Calculated properties

Q: What does PET-OMat-S (machine-learned potential) give for cubic Cu1 Ti1 (Pm$\bar{3}$m) (fixed CuHf cell)?
A: The polycrystalline shear modulus in the Voigt-Reuss-Hill approximation is 27.89 GPa, the modulus of elasticity (Hill average) is 73.72 GPa, the stiffness matrix element C11 is 87.39 GPa, the stiffness matrix element C12 is 59.66 GPa, the stiffness matrix element C44 is 44.37 GPa and the ν$_{H}$ is 0.322.
When unstrained Cu1 Ti1 (amorphous) is measured, the Poisson's ratio is 0.36 (293 K). When unstrained Cu1 Ti1 (amorphous) is measured, the Young's modulus is 100 GPa.